{"compound": "(101) surface of α-cristobalite SiO2 with 4.9 Q³ silanols/nm²", "system": "band of the antisymmetric Si-O stretch of O bonded to two Si (one mode per cell) at the reacting site before the step O-SiMe3* + SiH(NMe2)3 → O-SiH(NMe2)2* + SiMe3(NMe2) (earlier: SiMe3(NMe2) binds at O-H and loses NMe2 as HNMe2), in-plane cell area of 1.6 nm²", "method": "rev-vdW-DF2", "remark": "not checked against measurements", "infrared intensity (per cell, field normal to the surface) [km/mol]": 300}